Computed values

| crystal | space group | system | functional | remark | surface energy [J m-2] |
|---|---|---|---|---|---|
| hexagonal Hf4AlC2Se(11-20) surface | P-6m2 | 8.3 Å film | LDA | doubtful: it includes the strain energy of another functional's geometry | 2.47 |
| Ca2NF | Fd-3m | (001) surface, 4.9 Å film | PBEsol | - | 0.64 |